Computed values

the reaction cyclo[CCCH2CHCCCHCH2]* → CCHCH2CCCH2CHC* on Ir(211) by r²SCAN+rVV10//rev-vdW-DF2 (remark: the same calculation in rev-vdW-DF2 missed its lab check) -> activation barrier from the adsorbed reactant 0.91 eV
BHN(CH3)2(ads) → N(CH3)2(ads) + BH(ads) on Mo(321) by RPBE//rev-vdW-DF2 -> activation barrier from the adsorbed reactant 0.74 eV
the reaction CH3CHCH* → CH3CCH* + H* on Ru(10-15) by RPBE//rev-vdW-DF2 -> activation barrier from the adsorbed reactant 0.16 eV
decomposition of adsorbed CH2NH to adsorbed CH2 and adsorbed NH on Ni/Si-terminated NiSi(111) by RPBE//rev-vdW-DF2 -> activation barrier from the adsorbed reactant 1.14 eV, energy of the transition state relative to the gas-phase reactant -0.56 eV